Simulation summary

Calculations on orthorhombic Bi2PtNaCs [Cmcm] with r²SCAN+rVV10 yield an E above hull of 30 meV atom⁻¹, an E_coh of 3.04 eV/atom, a density of 7.77 g/cm^3 and a spin-orbit-corrected formation energy per atom of -0.379 eV/atom.
With r2SCAN meta-GGA, we obtain for tetragonal RuCoTaSc [P4mm] a saturation magnetization of 0.20 T and a spin polarization at the Fermi level of 73 %.
Calculations on PtBr4 [P2/c] with r²SCAN+rVV10 yield an E(VB) − E(VB−1) of 0.16 eV.
Calculations on rhombohedral NiFeTi2Sb2 [R3m] with r2SCAN meta-GGA yield a 11 component of the elastic stiffness tensor in Voigt notation of 249 GPa, a 12 component of the elastic stiffness tensor in Voigt notation of 94.3 GPa, a 13 component of the elastic stiffness tensor in Voigt notation of 94.9 GPa, a 33 component of the elastic stiffness tensor in Voigt notation of 252 GPa, a 44 component of the elastic stiffness tensor in Voigt notation of 85.0 GPa and a 14 component of the elastic stiffness tensor in Voigt notation of 9.5 GPa.
Calculations on orthorhombic La5SiBi2 [Pnma] with r²SCAN+rVV10 yield a theoretical bandgap energy of 0.00 eV.
With r2SCAN meta-GGA, we obtain for tetragonal Pt12Mn3W [P4/mmm] a net spin moment of 0.91 μB per atom.
With r²SCAN+rVV10, we obtain for cubic ReFr2Cl6 [Fm-3m] a magnetic transition temperature from mean-field theory (MFT) of 12 K, a Weiss temperature of -35 K, a magnon bandwidth W of 4.1 meV and a maximum spin wave speed c_max of 3.2 km s⁻¹.
Calculations on monoclinic In2Ag2SiSe6 [Cc] with r²SCAN+rVV10 yield an electron effective mass m_n* (density of states) of 0.16 mₑ, an effective density of states at the conduction band edge at room temperature of 1.6e+18 cm⁻³, an energy separation between the two lowest conduction bands of 1.03 eV, an effective mass (holes) of 1.0 mₑ, a density-of-states mass m_d* for holes of 1.1 mₑ and a 300 K effective density of valence-band states N_V of 2.9e+19 cm⁻³.
With r²SCAN+U, we obtain for Bi2MnPd3O8 [P-1] (remark: metallic, and in good metals electrons carry most of the heat) a bulk-to-shear modulus ratio of 2.06, a longitudinal sound velocity of 4.60 km s⁻¹, a speed of sound (transverse waves) of 2.50 km s⁻¹, an average sound speed v_avg of 2.79 km s⁻¹, a Θ_D of 356 K and a minimum lattice thermal conductivity of 0.99 W m-1 K-1.
With GW (G₀W₀@r²SCAN), we obtain for orthorhombic TiK2O3 [Cmcm] a theoretical bandgap energy of 6.17 eV.
Calculations on cubic Sr3BaAs3 [P2_13] with r²SCAN+rVV10 yield a heat of formation of -1.31 eV/atom.
With HSE06 hybrid DFT, we obtain for trigonal VDyCsBr6 [P312] (remark: 4f moments left out) a largest sphere-integrated V moment magnitude of 2.60 μ_B.